Calculated properties

crystal	theory	remark	result
orthorhombic Ag₂GeO₃ (001)/cubic Si (110) junction	r²SCAN+rVV10 with HSE06 band edges	-	valence offset (film less substrate) -0.847 eV; conduction offset (film less substrate) -0.724 eV
Pd (001)/BaF₂ (111) (fluorite structure)	r²SCAN+rVV10	this method failed a lab check: a work of adhesion's change between two substrates	work of separation 0.630 J/m²; work of adhesion (at most twice the metal's surface energy) 0.633 J/m²; contact angle 134 degrees
Pnma CoB(210) on Fm-3m Cu(111), fit 4	r²SCAN+rVV10	-	work of separation 3.49 J/m²; shortest distance across 1.99 Å; contact potential 0.447 eV
rhombohedral RbLuSe₂ (11-20)/hexagonal Mg₃BN₃ (10-10) stack, fit 2	r²SCAN+rVV10	-	work of separation 0.839 J/m²; shortest distance across 2.25 Å; interface dipole 0.348 eV